Simulation summary

H-transfer step from adsorbed CH<sub>3</sub>CH<sub>2</sub>CHCH<sub>2</sub> to the Ir(111) surface, CH<sub>3</sub>CH<sub>2</sub>CHCH<sub>2</sub>* → CH<sub>3</sub>CHCHCH<sub>2</sub>* + H*
functional: harmonic transition-state theory on optB88-vdW//rev-vdW-DF2
remark: the same calculation in rev-vdW-DF2 missed its lab check on barriers
log10 of the forward rate constant in s⁻¹ at 200 °C: 7.9
log10 of the forward rate constant in s⁻¹ at 300 °C: 8.8
log10 of the forward rate constant in s⁻¹ at 400 °C: 9.4
log10 of the site-normalized backward rate constant in s⁻¹ at unit coverages, 300 °C: 4.4
log10 of the fraction of gas-phase collisions with the surface that lead to reaction at 300 °C: 0.0